{"compound": "AlZn2Y2(100) surface", "space_group": "No. 127", "system": "slab thickness = 10.4 Å", "method": "HSE12", "calculated band gap [eV]": 0.00}
{"compound": "V2Ti3C5", "system": "(010) surface slab, around 8 angstroms thick, outermost titanium swapped out for zirconium", "method": "PBEsol", "calculated band gap [eV]": 0.00}
{"compound": "Pb5Ba3Si4O16", "space_group": "No. 6", "method": "SCAN+rVV10", "calculated band gap [eV]": 3.60}
{"compound": "H4NI phase III", "method": "HSE06+D3", "calculated band gap [eV]": 4.80}
{"compound": "BaZnGe3", "space_group": "I4mm", "system": "(100) surface, 7.1 Å film", "method": "r2SCAN", "calculated band gap [eV]": 0.00}
{"compound": "AuPdZr4(110) surface", "space_group": "No. 123", "system": "slab thickness = 9.3 Å", "method": "PBEsol", "calculated band gap [eV]": 0.00}
{"compound": "InTi", "system": "(001) surface slab, thickness ≈ 10 Å, indexed as {10-10} in the underlying hexagonal cell, Ga substituted for the outermost In", "method": "PBEsol+DMFT", "calculated band gap [eV]": 0.00}
{"compound": "PtRu2Ti3(110) surface", "space_group": "No. 123", "system": "slab thickness = 6.6 Å", "method": "vdW-DF2", "calculated band gap [eV]": 0.00}